{"formula": "Rb3NaAu2Bi2", "sg": "Pm", "xc": "r2SCAN", "mean electron effective mass [m_e]": 0.27}